Computed values

- cubic Zn2RuLi (space group Fm-3m, no. 225), neutral missing Zn atom, 32-atom cell: DFT (r2SCAN) density of states within about 0.4 eV of the Fermi energy 0.530 states/eV per atom
- orthorhombic MoHfSi (space group Pnma, no. 62), Al substitutional on Si, 25% Al: DFT (PBE) density of states within about 0.4 eV of the Fermi energy 0.361 states/eV per atom